First-principles data

DFT (r2SCAN) run on NbO4Sc (I41/a) finished: effective mass of electrons = 1.84 m0
HSEsol run on Ag3As11 (Cm) finished: effective mass of electrons = 0.19 m0
EV93 run on AcZn2PAs3N (Cm) (remark: doubtful) finished: effective mass of electrons = 0.15 m0
MS-B86bl run on F6OsRb (R-3m) (remark: doubtful) finished: effective mass of electrons = 8.96 m0
DFT (PBEsol) run on AsGeNa (P63mc) (remark: doubtful: the gap is so narrow that the bands may be inverted) finished: effective mass of electrons = 0.24 m0
DFT (LDA) run on cubic F6GeRb2 finished: effective mass of electrons = 0.63 m0
DFT (r2SCAN) run on AgInTe5Zn3 (P1) finished: effective mass of electrons = 0.10 m0
DFT (r2SCAN) run on Al3As4In3Sb2 (P3m1) finished: effective mass of electrons = 0.06 m0